{"compound": "InGaZnO₄ in the amorphous state", "system": "O atom (neighbours Ga at 2.03 Å (which has 6 O), In at 2.12 Å (5 O), In at 2.18 Å (6 O), In at 2.50 Å (6 O)), pristine, quenched model 4, 1 eV broadening, energies calibrated against the measured ZnO peak", "method": "r2SCAN with a full core hole", "remark": "such values missed their lab check; a learned potential made the glass", "O K-edge XANES onset energy at σ = 0.25 Mb [eV]": 531.51, "O K-edge XAS intensity-weighted average energy (IWAE, 528–548 eV) [eV]": 538.32, "position of the 1st of 2 absorption peaks at the O K edge [eV]": 533.0, "absorption peak position E_peak at the O K edge (peak 2 of 2) [eV]": 538.7}
{"compound": "amorphous oxide with a metal composition of In:Ga:Zn = 1:2:1", "system": "O atom (neighbours Zn at 1.93 Å (which has 4 O), Zn at 1.94 Å (4 O), Zn at 2.01 Å (4 O), Ga at 2.02 Å (5 O)), pristine, quenched model 4, 1 eV broadening, energies calibrated against the measured ZnO peak", "method": "r2SCAN with half a core hole", "remark": "such values missed their lab check; a learned potential made the glass", "O K-edge XANES onset energy at σ = 0.25 Mb [eV]": 532.59, "O K-edge XAS intensity-weighted average energy (IWAE, 528–548 eV) [eV]": 539.18, "position of the 1st of 3 absorption peaks at the O K edge [eV]": 535.0, "absorption peak position E_peak at the O K edge (peak 2 of 3) [eV]": 537.2, "photon energy at the 3rd of 3 O K-edge absorption maxima [eV]": 542.6}